First-principles data

According to HSE06, AlNiTlF$_6$ [P312] has a volume of 15.8 Å³/atom.
According to rev-vdW-DF2, Hf3SSe2Te3 [P3m1] (+0.8% biaxial strain in the (0001) plane) has a volume of 27.1 Å³/atom.
According to PBEsol, Hg$_2$CdMgSe$_4$ [R3m] (40% unlike-species pairs, R3m ordering) has an energy relative to the R3m order with 20% unlike pairs of 0.981 meV/atom.
At the WC level, NbCo3 [Fm-3m] (on the lattice of NbCu3) shows a density of states within about 0.2 eV of the Fermi level of 2.381 states/eV per atom, a mean Fermi velocity of 1.419 10⁵ m/s, a spin polarisation near the Fermi level of -61.44 % and a largest spin moment on one atom of 1.661 μB.
Experiment gives unstrained CdSe (α, P63mc) a band gap of 1.74 eV (298 K). According to HSE06, CdSe [P42/mnm] (+1.5% biaxial strain in the (100) plane) has a computed smallest direct gap of 1.582 eV, an energy relative to the unstrained cell of 1.998 meV/atom and a mean in-plane stress, positive in tension of 0.751 GPa.
At the SCAN+rVV10 level, BiFeO$_4$ [I4$_1$md] (remark: doubtful: a missing or small moment may come from starting with too little spin, or none) shows a computed band gap of 0.00 eV.
According to r2SCAN-L, CrPt5P [P4/mmm] (spins ferromagnetic) has a magnetic moment of 0.47 μB/atom.
According to r²SCAN, BiIrSe [P2$_1$3] has a computed band gap of 0.77 eV.
At the r²SCAN level, CaIrIn2 [Cmcm] shows a density of 8.534 g/cm³, a mean distance to the nearest neighbour of 2.820 Å, a lattice constant a of 4.255 Å, a lattice constant b of 10.52 Å, a lattice constant c of 8.032 Å and a mean distance from the Ca site to its 13 nearest neighbours of 3.331 Å.
According to r²SCAN, PbAlBa$_6$Sb [P$\bar{6}$] has a density of 4.955 g/cm³, a mean distance to the nearest neighbour of 3.607 Å, a lattice constant a of 9.176 Å, a lattice constant c of 5.422 Å and a mean distance from the Pb site to its 9 nearest neighbours of 3.732 Å.
According to PBEsol, SrLi2Ni [Cmcm] (remark: without LO-TO splitting) has a highest zone-center phonon of 366 cm-1.
As measured, Zr2Si (I4/mcm) has a band gap of 0 eV (tetragonal, metallic, no gap). According to WC, dizirconium silicide [I4/mcm] has a computed band gap of 0.00 eV.
According to PET-OMAD-S (machine-learned potential), Pd$_3$Zr [Pm$\bar{3}$m] has a shear modulus (Hill average) of 84.92 GPa, a Young's modulus (Hill average) of 219.7 GPa, an elastic constant C11 of 267.0 GPa, an elastic constant C12 of 132.9 GPa, an elastic constant C44 of 99.44 GPa and a Poisson's ratio (Hill average) of 0.294.
At the HSE06 level, Rb<sub>2</sub>KCu<sub>3</sub>Bi<sub>2</sub> [No. 166] (lattice parameters set to Rb<sub>2</sub>KCu<sub>3</sub>Sb<sub>2</sub> values) shows an onset of strong absorption (10 per μm) of 2.379 eV, a reflectance at 589 nm of 30.47 %, a refractive index at 589 nm of 3.462, an extinction coefficient at 589 nm of 0.068, a refractive index at 193 nm of 1.090 and an extinction coefficient at 193 nm of 1.410.
According to PBEsol, SnCe$_3$La$_3$Mg [P$\bar{4}$m2] (+1% (110) biaxial strain) has a strain normal to the (110) plane of -0.560 %.
At the r²SCAN level, CoNbTa$_2$Zr$_2$ [C2/m] (-1% axial strain in the [001] direction) shows a lattice constant a of 8.918 Å, a lattice constant b of 5.594 Å, a lattice constant c of 5.220 Å, a density of 10.38 g/cm³, a mean distance to the nearest neighbour of 2.764 Å and a shortest distance from Zr to its first shell of neighbours of 3.050 Å.